With DFT-HSE06, we obtain for Cu_Zr in monoclinic O₂Zr (space group P2₁/c) (charge -2, spin 1/2, about C1 symmetry, nucleus: Zr with 7 O at 2.01 to 2.31 Å, 3.6 Å from the atom with the most spin) a net spin within the atom's Voronoi cell of 0.003 electrons, a site-projected net spin of s character (PAW sphere) of 0.001 electrons and an integrated d spin density inside the atomic PAW sphere of 0.002 electrons.
Calculations on the reaction Si-O + HF → Si-F + H-O of one molecule with one Si-O bond in regular-density glassy SiO₂ (structure created by bond switching) (one bond chosen as representative, 1.62 Å long, coordination 4 O at the attacked Si and 2 Si at the leaving O, angle at that O 157°) with r²SCAN+rVV10 (remark: this method missed its lab check on reaction energies; the glass is a bond-switching model) yield a change in Gibbs free energy on reaction at 1 bar per gaseous species and 25 °C of 0.61 eV, a change in Gibbs free energy on reaction at 1 bar per gaseous species and 400 °C of 1.18 eV and a change in Gibbs free energy on reaction at 1 bar per gaseous species and 900 °C of 1.90 eV.
With DD-PBE0, we obtain for N on O's site in amorphous In-Ga-Zn oxide (In:Ga:Zn = 10:1:1) (at an O site originally bonded to Ga at 1.87 Å, In at 2.19 Å, In at 2.31 Å, Fermi level at the conduction band minimum, against ½N2 and ½O2) (remark: a learned potential made the glass; not checked against measurements, and a related check on crystals missed; a single hole may be bound too weakly; one site in one model) an E_form, charge state 0 of 4.46 eV.
With DFT-r2SCAN, we obtain for an In atom (bonded to 6 O; 3.99 Å from the defect) at an O vacancy holding one H (charge +1; as H on metal; the missing O was bonded to 4 In; nearest metals In at 1.8 Å, In at 2.6 Å, In at 2.6 Å, In at 3.6 Å and In at 3.6 Å) in amorphous In₂O₃ (remark: not checked against measurements; a learned potential made the glass; includes a lasting rearrangement of the glass; without the cell's charged background, about 0.2 eV higher per unit of positive charge; with the core hole its sign may differ) an initial-state ΔBE(In 1s) vs. the In mean in the defect-free film of -0.24 eV and a defect-induced initial-state shift in the In 1s binding energy of the same atom of -0.13 eV.
With TASK on r²SCAN geometries, we obtain for bismuth-doped 3C-SiC (F-43m) with [Bi_Si] = 7.6×10²⁰ cm⁻³ (1.56% of that sublattice) (neutral dopants in a periodic supercell, undoped r2SCAN lattice parameters, without SOC) (remark: the same calculation in HSE06 missed its lab check) a calculated change in the gap between the host-like VBM and CBM on doping of -0.003 eV.
With optB88-vdW//rev-vdW-DF2, we obtain for H transfer from adsorbed CHCHC to the Si/Ti-terminated C54-TiSi₂(131) surface (unit cell with a < b < c) to give CCHC* and H* (remark: the same calculation in rev-vdW-DF2 missed its lab check) an activation barrier relative to the adsorbed reactant of 0.98 eV.
Calculations on the Cu-B pair (Cu on Al's site and interstitial B) in Al (space group Fm-3m) (108-site supercell, 4.41 Å apart, sharing 1 host neighbour, B beside 6 Al) with PBEsol on rescaled r²SCAN geometries (remark: not checked against measurements; takes r2SCAN's k-mesh correction, which is too large for this functional; may not be converged with the k-mesh) yield a binding energy (positive for attraction) of 0.031 eV.
Calculations on the gas-phase reaction TiCpCl3 → TiCl3 + Cp with a collision-limit estimate on PBE0-D3(BJ) with Lindemann falloff (remark: not checked against measurements) yield a log k upper limit (base 10, k in s⁻¹) at 300 °C and 100 Pa N₂ of -7.9.
Calculations on the gas-phase reaction Mg(NHMe)2 → MgH(NHMe) + HN=CH2 with ωB97M-V//PBE0-D3(BJ) (remark: not checked against measurements; the saddle lies below the separated products) yield a ΔH^‡(298 K), single step of 132.1 kJ mol⁻¹, a single-step Gibbs free energy barrier at 298 K and 1 bar of 135 kJ mol⁻¹, a single-step Gibbs free energy barrier at 500 K and 1 bar of 137 kJ mol⁻¹ and a single-step Gibbs free energy barrier at 700 K and 1 bar of 138 kJ mol⁻¹.
Calculations on an O atom (bonded to 1 In, 1 Ga and 2 Zn; 2.94 Å from the defect) at an O vacancy holding one H (charge -1; as H on metal; the missing O was bonded to 1 In, 2 Ga and 1 Zn; nearest metals Ga at 1.7 Å, Ga at 1.7 Å, Zn at 1.9 Å, In at 2.6 Å and Ga at 3.2 Å) in amorphous indium gallium zinc oxide with an atomic ratio of In:Ga:Zn = 1:3:6 with HSE06 on r²SCAN geometries (remark: such values missed their lab check; a learned potential made the glass; metals trap two of the electrons, and in HSE06 such forms are almost never as stable as charge +1; the sign means little, as η is near 1) yield a ¹⁷O quadrupole coupling C_Q (eQV_zz/h) of -1.21 MHz.
Calculations on aluminum-doped HfO₂ in the polar Pca2_1 phase, Al on 18.8% of cation sites with compensating V_O on 4.69% of O sites (stress-free, Hf₂₆Al₆O₆₁ SQS supercell, one configuration) with r²SCAN+rVV10 (remark: not checked against measurements; the polar phase is strongly distorted; uncertain, as one strain is very soft) yield a polycrystalline bulk modulus in the Hill approximation of 158 GPa and a G_VRH of 63 GPa.
With transition-state theory on r²SCAN+rVV10, we obtain for the reaction Si-N + H2S → Si-SH + H-N of one molecule with one Si-N bond in hydrogenated amorphous silicon nitride (SiN:H) with 20% H (modelled as Si44N62H26) (at one 1.77 Å bond picked as typical, with the attacked Si bonded to 1 H and 3 N, and the leaving N to 3 Si at angles of 106° and 126° to the bond) (remark: not checked against measurements; the glass is a bond-switching model; other bonds change too; the highest of 2 saddles; rough, as the saddle's unstable mode wasn't resolved; a higher saddle may lie on the way; no tunnelling or back reaction) a log₁₀(k_0/s⁻¹) at 25 °C, with the zero-point term absorbed into the prefactor k_0 of 13.4, a base-10 logarithm of the unimolecular rate constant in s⁻¹ for reaction of the pre-reactive complex at 400 °C of 5.9, a log10 of the reaction rate per bond in s⁻¹ at 400 °C, in equilibrium with the gas at 1 bar of -13.7, a log₁₀(k_0/s⁻¹) at 400 °C, with the zero-point term absorbed into the prefactor k_0 of 13.2, a base-10 logarithm of the unimolecular rate constant in s⁻¹ for reaction of the pre-reactive complex at 900 °C of 8.9 and a log10 of the reaction rate per bond in s⁻¹ at 900 °C, in equilibrium with the gas at 1 bar of -6.0.
Calculations on a Zn atom (bonded to 4 O; 3.66 Å from the defect) at an O vacancy (charge 0; the missing O was bonded to 1 In and 4 Zn; nearest metals Zn at 1.7 Å, Zn at 1.7 Å, In at 2.3 Å, Zn at 2.3 Å and Zn at 2.4 Å) in amorphous In-Zn oxide (In:Zn = 1:5) with DFT-r2SCAN (remark: not checked against measurements; a learned potential made the glass; it may ionize in a larger cell; with the core hole its sign may differ) yield an initial-state ΔBE(Zn 1s) vs. the Zn mean in the defect-free film of 0.10 eV and a defect-induced initial-state shift in the Zn 1s binding energy of the same atom of 0.02 eV.
Calculations on the gas-phase reaction NiF2 → NiF + F with a collision-limit estimate on r²SCAN-D4//PBE0-D3(BJ) (remark: not checked against measurements; the program warned about an electronic state) yield a log₁₀ of the upper-bound high-pressure-limit rate coefficient in s⁻¹ at 200 °C of -40.2, a log₁₀ of the upper-bound high-pressure-limit rate coefficient in s⁻¹ at 300 °C of -30.2 and a log₁₀ of the upper-bound high-pressure-limit rate coefficient in s⁻¹ at 400 °C of -23.3.
With r²SCAN+rVV10, we obtain for ZrO₂ doped with 12.5% V (cation-site basis) in the polar orthorhombic Pca2_1 phase, with 3.12% cation vacancies (cation-site basis) as charge compensation (zero stress, single Zr₂₇V₄O₆₄ SQS, single domain, axis 1 ∥ long axis, axis 3 ∥ P (fluorite reference)) (remark: not checked against measurements; uncertain, as one strain is very soft) a piezoelectric charge coefficient (d33) of -2.1 pm/V, a piezoelectric charge coefficient (d31) of -3.3 pm/V, a piezoelectric charge coefficient (d32) of -3.8 pm/V, a piezoelectric charge coefficient (d15) of -5.2 pm/V and a piezoelectric charge coefficient (d24) of 13.6 pm/V.
Calculations on O on Ge's site in GeSi3 (space group P-4m2) (an ordered alloy) with DFT-HSE06 yield a nearest-neighbour O–Si distance, charge state 0 of 1.68 Å, an off-center displacement of O (charge state 0) of 1.17 Å, a nearest-neighbour O–Si distance, charge state -1 of 1.68 Å and an off-center displacement of O (charge state -1) of 1.24 Å.
With DFT-r2SCAN, we obtain for an In atom (bonded to 5 O; 3.85 Å from the defect) at interstitial H (charge +1; as a hydroxyl; nearest metals Ga at 2.3 Å, In at 2.7 Å, In at 2.8 Å, Ga at 2.8 Å and In at 3.0 Å) in amorphous InGaZnO4 (remark: not checked against measurements; a learned potential made the glass; without the cell's charged background, about 0.2 eV higher per unit of positive charge; with the core hole its sign may differ) an initial-state ΔBE(In 1s) vs. the In mean in the defect-free film of -0.03 eV and a defect-induced initial-state shift in the In 1s binding energy of the same atom of 0.13 eV.
With ωB97M-V/C-PCM//B3LYP-D4, we obtain for HF-promoted Si–N hydrolysis of the silicon nitride model cluster Si(NHSiH₃)₃-NH₂ in water (microsolvated by 3 extra waters, 1 mol/L etchant, associative route) (remark: this method missed its lab check; in ωB97M-V/SMD it lies below a neighboring minimum, so is no barrier from that side) a Gibbs energy at 25 °C of the second transition state, where the silicon–nitrogen bond breaks, referenced to infinitely separated reactants of 12.6 kJ mol⁻¹.
With PBEsol on HSE06 geometries, we obtain for Nᵢ in wurtzite OZn (space group P6₃mc) (charge +2, spin 1/2, about Cs symmetry, nucleus: O with 1 N at 1.33 Å and 3 Zn at 2.15 to 2.20 Å, 1.33 Å from the atom with the most spin) (remark: this charge is never the stable one) an isotropic hyperfine interaction with the oxygen-17 nucleus of -9.32 MHz, an anisotropic part b of the ¹⁷O hyperfine interaction (A∥ = a_iso + 2b) of -29.7 MHz, a ¹⁷O quadrupole coupling constant of -10.3 MHz and a net spin within the atom's Voronoi cell of 0.165 electrons.
Calculations on gaseous SiCl3(OPh) (name: trichloro(phenoxy)silane) with binary-encounter-Bethe (BEB) theory on Hartree-Fock orbitals with an ωB97M-V threshold (remark: not checked against measurements) yield an electron-impact total ionization cross section (TICS) at 10 eV of 0.217 Å², an electron-impact total ionization cross section (TICS) at 12 eV of 0.881 Å², an electron-impact total ionization cross section (TICS) at 15 eV of 2.72 Å², an electron-impact total ionization cross section (TICS) at 20 eV of 7.73 Å², an electron-impact total ionization cross section (TICS) at 30 eV of 15.5 Å² and an electron-impact total ionization cross section (TICS) at 50 eV of 22.3 Å².
With LAK on r²SCAN geometries, we obtain for an O atom (bonded to 3 In; 2.90 Å from the defect) at an O vacancy (charge 0; the missing O was bonded to 2 In, 1 Ga and 1 Zn; nearest metals In at 1.4 Å, Ga at 1.7 Å, Zn at 2.5 Å, In at 2.5 Å and In at 3.7 Å) in amorphous indium gallium zinc oxide with an atomic ratio of In:Ga:Zn = 3:1:1 (remark: such values missed their lab check; a learned potential made the glass) a ¹⁷O quadrupole coupling C_Q (eQV_zz/h) of 4.89 MHz.
With transition-state theory on HSE06-D3(BJ)//r²SCAN+rVV10, we obtain for tetrakis(dimethylamido)hafnium adsorbed on a full inhibitor layer of acetic acid (bound by AcOH + OH* → C2H3O2* + H2O; 3.9 per nm²) on amorphous Ta2O5 with 4.7 OH per nm² (1.27 nm² cell, gas at 10 Pa) (remark: not checked against measurements; one patch of a glass that a learned potential made; the slab has a lower form; with estimated vibrations) a log10 of the equilibrium fractional coverage by the intact molecule at 250 °C, ignoring reactions of -10.9.
With HSE06 on r²SCAN geometries, we obtain for an O atom (bonded to 3 In and 1 Ga at 2.10 to 2.25 Å) in amorphous In-Ga-Zn oxide (In:Ga:Zn = 2:1:1) (defect-free, quenched sample 2) (remark: such values missed their lab check; a learned potential made the glass) a ¹⁷O quadrupole coupling C_Q (eQV_zz/h) of 2.05 MHz.
With DFT-HSE06, we obtain for As_W in 2H-Se₂W (space group P6₃/mmc) (remark: this charge state isn't settled) a nearest-neighbour As–Se distance, charge state -2 of 2.52 Å and an off-center displacement of As (charge state -2) of 0.56 Å.